Simulation summary

Q: What does r2SCAN give for NiRhPtSn [No. 216]?
A: The reflectance (450 nm) is 46 %, the reflectance (550 nm) is 50 %, the reflectance (633 nm) is 46 % and the reflectance (650 nm) is 44 %.

Q: What does r2SCAN give for FeCoIr2 [No. 119]?
A: The reflectance (450 nm) is 69 %, the reflectance (550 nm) is 66 %, the reflectance (633 nm) is 64 % and the reflectance (650 nm) is 64 %.

Task: estimate the r2SCAN result for BaIr2Zn [No. 166].
Answer: reflectance (450 nm) 41 %, reflectance (550 nm) 41 %, reflectance (633 nm) 48 % and reflectance (650 nm) 50 %

Task: estimate the r2SCAN result for PtAg5 [No. 8].
Answer: reflectance (450 nm) 58 %, reflectance (550 nm) 64 %, reflectance (633 nm) 66 % and reflectance (650 nm) 67 %